Computed values

Mn diffusion along the coincidence interface of Ru(0001) with β-Si3N4(0001), domain-matched at 25:3 surface unit cells, 30° twist, Si3N4 carrying strains of 2.6% and 2.6% by GGA-PBEsol (remark: the same calculation in r2SCAN missed its lab check; an idealized interface) => segregation energy referenced to the solute's lowest-energy site in bulk Ru (negative values favor segregation) -0.35 eV